{"formula": "NiCl2* → NiCl* + Cl* on the Ni-terminated δ-Ni2Si(100) surface (b < a < c setting) with 13.4 Si/nm² preadsorbed", "case": "periodic surface cell of 1.05 square nanometres", "xc": "rev-vdW-DF2", "remark": "the saddle is mainly another motion than the bond's breaking", "length of the breaking Ni-Cl bond in the transition state [angstrom]": 2.23, "magnitude of the TS imaginary frequency with the slab atoms held fixed [cm⁻¹]": 48, "net Bader charge on the adsorbate in the activated complex [e]": -1.42, "zero-point vibrational energy correction to the forward reaction barrier [eV]": 0.00}